Computed values

1. barium indium iodide (Ba<sub>5</sub>InI<sub>4</sub>) (space group I4/m): r2SCAN+rVV10 states at the Fermi level 0.33 per eV per atom
2. Zr-Ta-Fe-Ga compound Zr<sub>3</sub>Ta<sub>3</sub>FeGa<sub>2</sub> (space group P-62m): DFT (r2SCAN) states at the Fermi level 0.70 per eV per atom
3. Pt-Cu-Au compound Pt<sub>2</sub>Cu<sub>2</sub>Au (space group Cmmm): DFT (r2SCAN) states at the Fermi level 0.59 per eV per atom
4. strontium aluminum tin telluride (Sr<sub>2</sub>AlSnTe<sub>5</sub>) (space group Cmc2<sub>1</sub>): r2SCAN+rVV10 states at the Fermi level 0.29 per eV per atom
5. Ni7Ge (space group P-6m2): DFT (r2SCAN) states at the Fermi level 1.32 per eV per atom
6. La<sub>6</sub>SbAs<sub>3</sub>Se<sub>2</sub> (space group C2/m): r2SCAN+rVV10 states at the Fermi level 0.32 per eV per atom
7. rhombohedral graphite (C): r2SCAN+rVV10 states at the Fermi level 0.002 per eV per atom
8. Li-Sr-Cd compound Li<sub>9</sub>SrCd<sub>3</sub> (space group C2/m): DFT (r2SCAN) states at the Fermi level 0.38 per eV per atom
9. zirconium zinc oxide (Zr<sub>9</sub>Zn<sub>4</sub>O<sub>3</sub>) (space group P6<sub>3</sub>/mmc): DFT (r2SCAN) states at the Fermi level 0.53 per eV per atom
10. scandium platinum carbide (Sc<sub>6</sub>Pt<sub>2</sub>C) (space group P2<sub>1</sub>/c): DFT (r2SCAN) states at the Fermi level 0.88 per eV per atom
11. Y3ZrZn2 (space group P4/mmm): DFT (r2SCAN) states at the Fermi level 0.92 per eV per atom
12. Nb-Mo-Ru compound NbMoRu (space group P4/nmm): DFT (r2SCAN) states at the Fermi level 0.65 per eV per atom
13. Fe-Ru-Ir compound FeRuIr<sub>2</sub> (space group P4/mmm): DFT (r2SCAN) states at the Fermi level 0.69 per eV per atom
14. Hf2Ga2Al (space group Fdd2): DFT (r2SCAN) states at the Fermi level 0.48 per eV per atom
15. Ca6Ag5Ge (space group Cmmm): DFT (r2SCAN) states at the Fermi level 0.53 per eV per atom
16. Mg4Pd2PtAg (space group R-3m): DFT (r2SCAN) states at the Fermi level 0.31 per eV per atom
17. Ca-Au-Ga compound CaAu<sub>2</sub>Ga<sub>3</sub> (space group C2/m): DFT (r2SCAN) states at the Fermi level 0.34 per eV per atom
18. Y3Au3Ga8 (space group C2/m): DFT (r2SCAN) states at the Fermi level 0.37 per eV per atom
19. Fe-Co compound Fe<sub>2</sub>Co (space group C2/m): DFT (r2SCAN) states at the Fermi level 0.34 per eV per atom
20. Y-Sc-Ag compound Y<sub>2</sub>ScAg (space group Imm2): DFT (r2SCAN) states at the Fermi level 1.32 per eV per atom
21. Mg-Au-Zn compound Mg<sub>4</sub>Au<sub>5</sub>Zn (space group P4/mmm): DFT (r2SCAN) states at the Fermi level 0.26 per eV per atom
22. Sc-Zn-Al compound Sc<sub>3</sub>Zn<sub>2</sub>Al<sub>2</sub> (space group C2/m): DFT (r2SCAN) states at the Fermi level 0.39 per eV per atom
23. titanium vanadium carbide (Ti<sub>3</sub>V<sub>3</sub>C) (space group Fd-3m): DFT (r2SCAN) states at the Fermi level 0.98 per eV per atom
24. Cr-Au-Al compound CrAuAl<sub>2</sub> (space group P4/mmm): DFT (r2SCAN) states at the Fermi level 0.33 per eV per atom
25. Ta-Nb-Pd compound Ta<sub>6</sub>NbPd (space group Cmmm): DFT (r2SCAN) states at the Fermi level 0.82 per eV per atom
26. Ca-Mg-Zn compound Ca<sub>4</sub>MgZn<sub>2</sub> (space group R-3m): DFT (r2SCAN) states at the Fermi level 0.66 per eV per atom
27. terbium nickel arsenide (Tb<sub>2</sub>Ni<sub>12</sub>As<sub>7</sub>) (space group P-6): DFT (r2SCAN) states at the Fermi level 0.51 per eV per atom
28. Ti8Al4CN3 (space group P-3m1): DFT (r2SCAN) states at the Fermi level 0.45 per eV per atom
29. Y-Ni-Ru-Ga compound Y<sub>2</sub>NiRuGa<sub>4</sub> (space group Amm2): DFT (r2SCAN) states at the Fermi level 0.67 per eV per atom
30. Ca-Cr-Al compound CaCr<sub>2</sub>Al<sub>9</sub> (space group P6/mmm): DFT (r2SCAN) states at the Fermi level 0.32 per eV per atom
31. Sr-Mg-Pt compound Sr<sub>8</sub>MgPt<sub>2</sub> (space group C2/m): DFT (r2SCAN) states at the Fermi level 0.87 per eV per atom
32. Ca8MgPt2 (space group C2/m): DFT (r2SCAN) states at the Fermi level 0.78 per eV per atom